Simulation summary

| crystal | symmetry | case | method | smaller of the magnetic-ion shares of the valence and conduction band edge states in DMFT, taken as 0 when no gap exists or a wide band sets it [%] |
|---|---|---|---|---|
| hexagonal Mn9Fe11Ge12 | P-62m | double counting: fixed, kelvin: 600 | r2SCAN+DMFT at 600 K with a fixed double counting | 0.00 |
| Hf2MnCo3 | R-3m | double counting: fixed, kelvin: 1200 | r2SCAN+DMFT at 1200 K with a fixed double counting | 0.00 |
| Co5Si | P4/mmm | double counting: fixed, kelvin: 600 | r2SCAN+DMFT at 600 K with a fixed double counting | 0.00 |
| orthorhombic Mn3Fe2Ge2Si | Cmcm | double counting: fixed, kelvin: 600 | r2SCAN+DMFT at 600 K with a fixed double counting | 0.00 |